HSE run on baddeleyite (ZrO2), niobium-scandium pair (Nb_Zr–Sc_Zr), charge -1, spin 1/2, about C1 symmetry, nucleus: Zr with 7 O at 2.06 to 2.27 Å, 3.32 Å from the atom with the most spin (remark: hardly checked against measurements for such a metal; the isotropic part is numerically unsure by about 3 MHz; the isotropic part lacks core polarization) finished: smallest-magnitude principal value of the ⁹¹Zr hyperfine tensor = -3.76 MHz, A(⁹¹Zr) principal value (middle in magnitude) = -4.13 MHz, A(⁹¹Zr) principal value (largest in magnitude) = -5.10 MHz